Calculated properties

Crystal, Space group, Functional, Remark, Energy of mixing from CsKCl2 and NaKCl2 in the Cmcm structure [meV/atom]
orthorhombic Cl4CsK2Na, Amm2, r2SCAN, doubtful: the cell and its end members may not have kept one structure, 44.82